Calculations on a (110) slab of Mn-Ir compound MnIr2 (space group Cmcm) with r2SCAN yield a surface energy γ of 2.39 J m⁻².
Calculations on Sc5Ti2B8C2H2 (space group R-3m) with r2SCAN yield a Wulff-shape surface energy Σγ_hkl A_hkl/ΣA_hkl of 1.04 J m⁻², a fractional area of the dominant set of symmetry-equivalent faces on the Wulff polyhedron of 70 %, an equilibrium morphology flatness of 4.78, a particle elongation (Gibbs–Wulff construction) of 1, an equilibrium morphology sphericity of 0.62 and a formation energy of a 5-nanometer particle of -0.754 eV per atom.
With r2SCAN, we obtain for the Sc-Ir-Ga compound Sc5Ir4Ga (space group P4/m) an E_form of -1.03 eV per atom.
Calculations on PbMnO4 (space group Pbcn) with r2SCAN+U yield a theoretical minimum direct band gap of 1.31 eV.
With r2SCAN, we obtain for the manganese arsenide MnAs2 (space group Pa-3) a magnetization M of 1.00 μB per atom.
Calculations on K2Ta3Ru8In2Sn5 (space group P-4m2) with r2SCAN+rVV10 yield a G of 21 GPa and an elastic modulus of 52 GPa.
Calculations on the rhodium telluride Rh3Te8 (space group R-3) with r2SCAN+rVV10 yield a G of 50 GPa and an elastic modulus of 121 GPa.
With r2SCAN, we obtain for olivine-type CaYGaO4 (space group Pnma) an electronic part of the relative permittivity at the r²SCAN level of 3.42.